When a 2D sheet of La2GeBr2 (ε_biax = +0.8% in plane) is calculated with PBEsol, the energy relative to the unstrained cell is 0.890 meV/atom and the mean in-plane stress, positive in tension is 0.587 N/m. We ran PBE+D3 on MgAg2In (Fm-3m) (uniaxial strain ε = -1.5% along [111]) (remark: doubtful: the k-mesh, or the interpolation on it, may be too coarse) and found that its density of states within about 0.2 eV of the Fermi level is 0.206 states/eV per atom and its mean Fermi velocity is 14.37 10⁵ m/s. We ran PBEsol on Rb5CuSe3 (P-62m) (+1% (11-20) biaxial strain) and found that its mean electron mass is 0.22 electron masses. We ran GW (G0W0@PBE) on 2H-WSe2 (P63/mmc) (-2.25% biaxial strain in the (0001) plane, other dimensions held) and found that its computed band gap is 1.21 eV. In the lab, unstrained WSe2 (2H, P63/mmc) shows a band gap of 1.2 eV (bulk, indirect). When MgPtO2 (R-3m) is calculated with SCAN (remark: doubtful: it includes the strain energy of another functional's geometry), the energy of formation is -1.66 eV per atom. We ran r2SCAN on La4LuSc3O12 (P-1) and found that its mean electron mass is 1.44 electron masses. We ran PBE on LuFe2C (P6222) and found that its energy of formation is -0.14 eV per atom. When ordered Si0.5Ge0.5 (P3m1) is calculated with PBE, the computed smallest direct gap is 0.561 eV. We ran PBEsol on wurtzite InN (-0.75% (0001) biaxial strain) and found that its energy relative to the unstrained cell is 1.548 meV/atom and its mean in-plane stress, positive in tension is -1.924 GPa. We ran PBE on SnSi4CGe4 (R3m) (6 GPa) and found that its volume is 19.6 Å³ per atom. We ran r2SCAN on 8H-SiC (P6_3mc) (uniaxial strain ε = +0.75% along [11-20]) and found that its hole mass (harmonic mean over directions) is 0.614 m_e. Experiment gives unstrained SiC (6H, P63mc) a hole mass of 1 m_e. When Ni2Ta2O7 (Ima2) is calculated with r2SCAN, the largest spin moment on one atom is 1.670 μB. We ran LDA on GaAlAsBi (R3m) and found that its volume is 26.4 Å³ per atom. When BaSrTi2O6 (I4mm) (+2% biaxial strain in the (100) plane, other dimensions held) is calculated with PET-OMat-S (machine-learned potential), the energy relative to the unstrained cell is 8.152 meV/atom and the mean in-plane stress, positive in tension is 4.774 GPa. When Pd8Ta3Si (P-6m2) is calculated with r2SCAN, the computed band gap is 0.00 eV. We ran LDA on AlB7As8 (Imm2) and found that its hole mass (harmonic mean over directions) is 0.694 m_e.